Calculated properties

* CrPO5 (space group Cc), neutral oxygen vacancy (site 2 of 5), cell size N_atoms = 28: DD-r2SCANH calculated gap between filled and empty levels 2.180 eV, net spin moment of the cell 6 μB, largest spin moment on one atom 2.486 μB